First-principles data

Crystal; Symmetry; Theory; Remark; Net moment [μB/atom]
ErCu4Ag; F-43m; DFT (r2SCAN); 4f moments left out; 0.0
Mg4Sb2O9; P-3c1, #165; hybrid DFT (HSE06); -; 0.0
BaCuMgInSe4; I-4; DFT (r2SCAN); -; 0.0
YRhO3; Cmcm; r2SCAN+rVV10; -; 0.0
LiPb3SiS4Br3; P6_3, #173; hybrid DFT (HSE06); -; 0.0
MoSiO5; P2_12_12_1, #19; r2SCAN+U+rVV10; -; 0.0
PtTcP8F24; P-43m, #215; r2SCAN+rVV10; the magnetic order is undecided; 0.1
CdSe; P3121; r2SCAN+rVV10; -; 0.0